DFT results

We ran PBEsol on SnPbSi2 [R3m, No. 160] (remark: doubtful: the cell and its end members may not have kept one structure) and found that its enthalpy of mixing ΔH_mix from the R3m end members SnSi3 and SnPb3 is 142.2 meV atom⁻¹.